DFT results

* Zn5Cd3S8 in Cm: BLYP (remark: doubtful: it includes the strain energy of another functional's geometry) excess enthalpy over a mechanical mixture of P63mc ZnS and P63mc CdS 18.51 meV/atom